| Formula | Space group | System | Method | Result |
|---|---|---|---|---|
| Ca9Pd | Pnma | - | r²SCAN | volume per atom 38.9 Å^3/atom |
| K4Na3LiSi8 | P21/c | temperature: 300 | Boltzmann equation in PET-MAD, on a structure that the potential relaxed and DFT didn't | average lattice thermal conductivity at room temperature from the Boltzmann transport equation with a machine-learned potential 0.49 W/m·K; BTE-calculated κ_latt in the direction of easiest heat flow at room temperature (ML interatomic potential) 0.53 W/m·K; lowest directional lattice thermal conductivity at room temperature from the Boltzmann transport equation with a machine-learning interatomic potential 0.46 W/m·K; κ_L,max/κ_L,min at room temperature (MLIP, BTE) 1.17; isotopically pure mean κ_L at room temperature (MLIP, BTE) 0.49 W/m·K; phonon ⟨Γ/ω⟩ at room temperature (MLIP, BTE) 5.60 % |
| Li8Ti3TaN8 | P-3m1 | (0001) surface | r²SCAN | workfunction 2.66 eV |
| Re3CoO | P-3m1 | - | r²SCAN | modulus of elasticity in shear 50 GPa; Young's modulus E 131 GPa |